Within GFN1-xTB (tight binding), ordered Sn<sub>0.5</sub>Ge<sub>0.125</sub>Si<sub>0.375</sub> (Pmm2, orthorhombic) (biaxial ε<sub>∥</sub> = -1.2%, (010) plane) is found to have a strain energy E<sub>s</sub> of 2.409 meV atom⁻¹ and an average in-plane stress (tensile positive) of -1.166 GPa. Within LDA, Y<sub>2</sub>CoGa<sub>8</sub> (P4/mmm, tetragonal) (biaxial ε<sub>∥</sub> = +0.8%, (110) plane) is found to have a cell parameter a of 4.131 Å, a c of 10.95 Å, a crystallographic density D<sub>x</sub> of 7.065 g/cm3, a mean distance to the closest neighbouring atom of 2.684 Å, a shortest Co–neighbor distance in the first coordination shell of 2.423 Å and a longest Co bond length in the first coordination shell of 2.423 Å. In experiments on unstrained Y2CoGa8 (Ho2CoGa8 type, P4/mmm), a = 4.226, c = 11.04 Å. NaLaTi<sub>2</sub>O<sub>6</sub> (sodium lanthanum titanate) (Amm2, orthorhombic) (shear strain of +5.4% between the [010] and [001] directions) was studied in AM05, where its average electron effective mass equals 0.81 m_e. Within PBE, Zn2SO4 (P2/c) is found to have a ΔE<sub>f</sub> of -1.14 eV atom⁻¹.